Simulation summary

SrAl (I4/mmm), on the lattice of BaAl; PBEsol; resistivity at 300 K 126.8 μΩ cm